Task: estimate the HSE06 on r²SCAN geometries result for an H atom (neighbours Zn at 1.74 Å (which has 4 O), Zn at 1.95 Å (4 O); nearest O at 2.37 and 2.44 Å) with the most spin in its sphere at interstitial H (charge 0; as H on metal; nearest metals Zn at 1.7 Å, Zn at 2.0 Å, In at 3.1 Å, Ga at 3.1 Å and Zn at 3.3 Å) in a-In–Ga–Zn–O with cation ratio In:Ga:Zn = 2:1:2 (remark: a learned potential made the glass; the structure isn't a minimum in HSE06; this form is never the stable one in HSE06).
Answer: isotropic part of the ¹H hyperfine tensor 842 MHz, ¹H hyperfine interaction along the principal axis of weakest coupling 840 MHz, middle eigenvalue of the ¹H hyperfine matrix (ordered by magnitude) 841 MHz and principal value of A(¹H) with the largest magnitude 844 MHz

Task: estimate the r²SCAN+rVV10 with HSE06 band edges result for silicon at the tungsten position (Si(W)) in 2H-WS2 (space group P63/mmc, hexagonal) (Δμ_i = 0 for all elements, relative to the elemental phases) (remark: not checked against measurements).
Answer: midgap formation energy 3.94 eV and ground-state defect charge for E_F − E_V = E_g/2 -1 e

Q: What does HSE06 on r²SCAN geometries give for an O atom (neighbours Ga at 1.85 Å (which has 4 O), Zn at 1.93 Å (4 O), Zn at 1.98 Å (5 O); 2.59 Å from the defect) at interstitial H (charge 0; as H on metal; nearest metals Zn at 1.7 Å, Ga at 2.3 Å, Ga at 2.6 Å, Ga at 2.9 Å and Ga at 3.0 Å) in a-In–Ga–Zn–O with cation ratio In:Ga:Zn = 1:2:1 (remark: a learned potential made the glass; this form is never the stable one in HSE06)?
A: The s-projected atomic spin population (PAW sphere) is 0.003 electrons and the n_p↑ − n_p↓ within the atomic PAW sphere is 0.075 electrons.

Q: What does PBE0-D3(BJ) give for the gas-phase reaction TiCp(OMe)3 + SiH4 → TiCpH(OMe)2 + SiH3(OMe) (remark: not checked against measurements; the saddle lies below the separated products)?
A: The ΔH‡ (298 K), one step, relative to separated reactants is 42.3 kJ/mol and the activation entropy at 298 K and 1 bar for a single step, relative to separated reactants is -179 J/(mol K).

Task: estimate the RPBE on r²SCAN geometries result for a PKA on the N sublattice of Si3N4 (β-Si3N4 structure, on a threefold axis, bonded to 3 Si, 182-atom cell at 0 K, kicked along [-0.81 1 -0.19 -0.42], 18° from pointing at a bonded neighbour, on a line that passes 0.6 Å from the Si atom 1.6 Å ahead, one trajectory after a recoil of 32.6 eV) (remark: not checked against measurements).
Answer: max. PE over trajectory frames (perfect lattice taken as zero) 24.29 eV

Task: estimate the RPBE//rev-vdW-DF2 result for CHCCHCCH* → CHCCH* + CHC* on Si-terminated PtSi(011) (b < a < c) (remark: not checked against measurements).
Answer: reaction energy E_rxn, non-interacting separate adsorbates 0.19 eV

Q: What does LAK + Landauer transport give for phosphorus on the Al sublattice at the Σ3 (112)[1-10] symmetric tilt grain boundary in RuAl with the CsCl structure (areal solute density 2.29 atoms/nm²) (remark: the same calculation in r2SCAN missed its lab check on pure metals' clean boundaries; the solute hardly binds there; the solute's site lies off the boundary plane; may not be converged)?
A: The solute-induced increase in specific grain boundary resistance is 0.055 fΩ m², the specific resistance (resistance × area) is 0.752 fΩ m², the R̄ is 50.7 % and the areal Landauer conductance is 0.6735 ×10¹⁵ S/m².

Q: What does r²SCAN give for O vacancy in amorphous In–Ga–Zn–O with a cation ratio In:Ga:Zn of 3:1:2 (mean for oxygen sites bound to 4 In) (remark: a learned potential made the glass; not checked against measurements)?
A: The energy referenced to the average over O sites, charge +2 is 0.14 eV.

Q: What does r²SCAN+rVV10//rev-vdW-DF2 give for the reaction Si2* → 2 Si* on Si-terminated tetragonal WSi2(112) (remark: the same calculation in rev-vdW-DF2 missed its lab check; the surface itself rearranges; the saddle has no imaginary mode on a rigid slab)?
A: The intrinsic activation energy of the surface step, from the adsorbed reactant is 0.36 eV.

Q: What does r²SCAN+rVV10 give for an individual Ru ad-atom on Ru(0001) whose topmost layer has one in four atoms replaced by Ni (remark: the added element's arrangement is assumed)?
A: The shortest interatomic distance to Ni at the top of the lowest hopping barrier is 2.32 Å, the perpendicular height at the transition state for the most favourable hop, referenced to the clean surface's highest atom is 1.74 Å, the q_Bader(TS), lowest-barrier hop is 0.03 e and the unsigned Hirshfeld spin moment of the adatom in the transition state for the easiest hop is 2.13 μB.

Q: What does scalar-relativistic r²SCAN give for the isolated neutral Os–Bi diatomic system (lowest-energy electronic state found)?
A: The energy gap between the two lowest electronic configurations found at 1.3 Å is 0.69 eV, the energy gap between the two lowest electronic configurations found at 1.4 Å is 0.52 eV, the energy gap between the two lowest electronic configurations found at 1.6 Å is 0.25 eV, the energy gap between the two lowest electronic configurations found at 2 Å is 0.75 eV, the energy gap between the two lowest electronic configurations found at 2.2 Å is 0.37 eV and the energy gap between the two lowest electronic configurations found at 2.4 Å is 0.14 eV.

Task: estimate the r²SCAN + Boltzmann transport with a constant mean free path result for Ba2BiSb2 (space group Immm) (r2SCAN structure, axes a < b < c) (remark: this method missed its lab check; without dispersion, so weakly bound layers or chains may lie too far apart; so anisotropic that a polycrystal's value can lie far from the mean).
Answer: 1/(e·abs(mean R_H)) at 295 K 0.452 ×10²² cm⁻³ and carrier Hall mobility normalised to a mean free path of 1 nm at 295 K 5.02 cm2/V·s